DFT results

| Crystal | Symmetry | System | Theory | Remark | Result |
|---|---|---|---|---|---|
| GaSe (3 ML, AbbA BccB CaaC stacking) | - | site letters run upward through the stack, cations lowercase and anions uppercase | HSE06 on r²SCAN+rVV10 geometries | not checked against measurements | CBM weight on layer 2 from the bottom 41 %; CBM weight on layer 3 from the bottom 28 % |
| amorphous-phase InGaZnO4 | - | Zn atom (bonded to 5 O; 3.68 Å from the defect) at an O vacancy (charge +2; the missing O was bonded to 2 In and 2 Ga; nearest metals Ga at 2.2 Å, In at 2.3 Å, Ga at 2.3 Å, In at 2.7 Å and Zn at 3.0 Å) | HSE06 on r²SCAN geometries | such values missed their lab check; a learned potential made the glass; includes a lasting rearrangement of the glass | ⁶⁷Zn NQCC (C_Q) 21.3 MHz |
| isolated system of one neutral zirconium atom and one neutral lutetium atom | - | lowest-energy electronic state found | scalar-relativistic r²SCAN | - | highest occupied molecular orbital energy at a separation of 1.4 Å -2.71 eV; highest occupied molecular orbital energy at a separation of 1.5 Å -2.73 eV; highest occupied molecular orbital energy at a separation of 1.6 Å -2.75 eV; highest occupied molecular orbital energy at a separation of 1.8 Å -2.68 eV; highest occupied molecular orbital energy at a separation of 2 Å -3.01 eV; highest occupied molecular orbital energy at a separation of 2.2 Å -3.03 eV |
| amorphous indium-gallium oxide (1:2 In:Ga) | - | O atom (bonded to 1 In and 2 Ga; 2.59 Å from the defect) at an O vacancy holding two H (charge 0; as two H on metals; the missing O was bonded to 4 Ga; nearest metals Ga at 1.6 Å, Ga at 2.1 Å, Ga at 2.3 Å, Ga at 2.3 Å and Ga at 3.2 Å) | r2SCAN | such values missed their lab check; a learned potential made the glass | ¹⁷O quadrupolar coupling constant C_Q 4.78 MHz; η (EFG) 0.37 |
| amorphous SiO2 surface bearing 4.1 OH groups per nm² | - | reaction [C2H3O2]* + Ti(NMe2)4 → NMe2* + [C2H3O2]Ti(NMe2)3 (Ti(NMe2)4 = tetrakis(dimethylamido)titanium) at a full inhibitor layer of acetic acid (bound by AcOH + OH* → C2H3O2* + H2O; 3.4 per nm²), less one molecule per cell,, 1.45 nm² surface unit cell, gas-phase pressure of 10 Pa | transition-state theory on ωB97M-V//r²SCAN+rVV10 | not checked against measurements; an unconfirmed saddle; one patch of a glass that a learned potential made; the separated products may be too high; the slab has a lower form; with estimated vibrations | log10 of the site-normalised net rate (s⁻¹) at 150 °C, parallel reactions not considered -5.2; log10 of the site-normalised net rate (s⁻¹) at 250 °C, parallel reactions not considered -5.5; log10 of the site-normalised net rate (s⁻¹) at 350 °C, parallel reactions not considered -5.6 |
| beta-Ga2O3 | C2/m | Fe on Ga's site, on the Ga site with 6 O neighbours at a mean 2.00 Å, net spin 5 μB at charge 0 and 4 μB at charge -1 | HISS | the host also self-traps holes; this level is far from its measurements; such values missed their lab check | PL FWHM (0 K, hole capture, initial charge -1) 0.60 eV |
| gas-phase reaction Cu(OiPr) → Cu(OH) + propene | - | - | ωB97M-V//PBE0-D3(BJ) | not checked against measurements | enthalpy of reaction at 298 K 57.7 kJ/mol; reaction free energy at 298 K and 1 bar 7 kJ/mol; reaction free energy at 500 K and 1 bar -29 kJ/mol; reaction free energy at 700 K and 1 bar -64 kJ/mol |
| gaseous AgCl(N2) | - | - | PBE0-D3(BJ) | - | molecular dipole moment 6.24 D; ε_HOMO -7.53 eV; calculated E_gap (HOMO-LUMO) 5.13 eV; ZPE 21.7 kJ/mol; standard entropy S° at 298 K 310 J/(mol K); harmonic frequency of the strongest IR band 2463 cm-1 |
| hcp Ru | P6_3/mmc, #194 | ruthenium-vacancy-assisted migration of ruthenium-site platinum, path: the lowest for long-range travel within one plane | RPBE | - | migration barrier 2.29 eV |
| wurtzite AlN with Gd on 16.7% of the cation sites | - | stress-free, one quasi-random Al40Gd8N48 cell, uniform polarization reversal through the layered hexagonal structure | HSE06 on r²SCAN+rVV10 geometries | not checked against measurements | energy barrier to polarisation reversal, ΔE_b 260.8 meV per formula unit |
| reaction Ti(CH3)* + H* → Ti* + CH4* on Si-terminated C49-TiSi2(021) (axes a < c < b) | - | - | rev-vdW-DF2 | this method puts whole depositions too far uphill | energy of reaction with all species adsorbed separately 0.19 eV |
| polar orthorhombic (Pca21) HfO2 with Mg on 3.12% of the cation sites and compensating vacancies on 1.56% of the O sites | - | (111) thin film, in-plane biaxial strain -2%, one Hf31MgO63 quasirandom supercell, homogeneous ferroelectric switching along the polar/spacer layer-exchange path | r2SCAN | not checked against measurements | E_reversed − E_initial (dopants fixed in place) 25.7 meV per formula unit; ½ΔP on switching, c-axis component 52.4 μC cm⁻² |
| near-interface Si dangling bond with three C neighbours at nitrided SiO2 on the (0001) and (000-1) faces of 4H-SiC | - | 0.7 Å into the 4H-SiC from interface 1, the Si face, (0001), of 4H-SiC against nitrided SiO2, total charge 0, reaction: Si-H + H′2 → Si-H′ + HH′ | r²SCAN+rVV10 | one path at one site in one model; the same calculation in HSE06 missed its lab check | forward barrier height 2.43 eV; reverse barrier 2.43 eV; reaction energy (negative = exothermic) 0.00 eV |
| hydroxylated m-ZrO2(-111) slab with 4.5 bridge-bonded OH per nm² of surface | - | - | r²SCAN ΔSCF on r²SCAN+rVV10 geometries | its lab check passed, but had no case like this | interior O 1s BE (depth ≈ 5 Å, vs. E_vac, one-point calibration to experiment) 534.66 eV |
| gaseous SrCl | - | name: strontium monochloride | binary-encounter-Bethe (BEB) theory on Hartree-Fock orbitals with an ωB97M-V threshold | not checked against measurements | total electron impact ionisation cross-section at 50 eV 8.99 Å²; total electron impact ionisation cross-section at 70 eV 8.43 Å²; total electron impact ionisation cross-section at 100 eV 7.45 Å²; total electron impact ionisation cross-section at 200 eV 5.21 Å²; total electron impact ionisation cross-section at 500 eV 2.79 Å²; total electron impact ionisation cross-section at 1000 eV 1.63 Å² |
| Al in place of one Cu atom in the top plane of the Cu(110) surface | - | - | rev-vdW-DF2 | this method missed its lab check on pure metals | E_f(Al_Cu) with respect to solid Al and Cu -0.75 eV; E_segr from a like site at 3.7 Å depth to this site (negative if exothermic) -0.08 eV |